Bi2Sb2Se3Te3, sheet by DFT-PBE => a 4.255 Å, b 7.378 Å, mean nearest-neighbor separation 2.923 Å, height difference Δz between the highest and lowest atoms 7.301 Å, avg. distance from Se to its 3 NNs 2.936 Å
GeBi₂Te₄ (R-3m), 2D form, 2L by r2SCAN+rVV10 => ionization potential 5.10 eV
(010)-oriented B33 ZrNi surface (Cmcm), 20.0 Å thick film by DFT (LDA) (remark: doubtful: it includes the strain energy of another functional's geometry) => γ_surf 1.88 J m-2
YB₄ (P4/mbm) by DFT (LDA) => formation energy from the elements -0.64 eV per atom; vs experiment: formation enthalpy = -261.7 kJ/mol, or -0.5425 eV/atom (UB4 type, 298 K, reaction calorimetry with Pt)